- Fr3YLu2S6 in C2/m: vdW-DF-cx (remark: doubtful: it includes the strain energy of another functional's geometry) energy of mixing from FrLuS2 and FrYS2 in the R-3m structure 0.637 meV/atom